SrCaS₂ [R3̄m, no. 166]
functional: DFT (LDA)
calculated band gap Eg: 2.07 eV

InGaAl₂N₄ [P4̄2m, no. 111]
functional: MN15
calculated band gap Eg: 4.82 eV

LuScInF7 [Amm2]
functional: DFT (PBEsol)
calculated band gap Eg: 4.01 eV

CsRb₂At₃ [P3̄m1, no. 164], biaxially strained by +1% in the (0001) plane
functional: hybrid DFT (HSE06)
calculated band gap Eg: 3.89 eV

Be₄SO₃ [Amm2, no. 38], biaxially strained by -1% in the (001) plane
functional: hybrid DFT (HSE06)
calculated band gap Eg: 4.13 eV

CsRb2SbF6 [R3]
functional: hybrid DFT (HSE06)
calculated band gap Eg: 5.74 eV

MgZnSSe [Pmm2, no. 25], biaxially strained by +1% in the (001) plane
functional: hybrid DFT (HSE06)
calculated band gap Eg: 3.14 eV

CeScSi [I4/mmm], -3% biaxial strain in the (001) plane
functional: hybrid DFT (HSE06)
calculated band gap Eg: 0.00 eV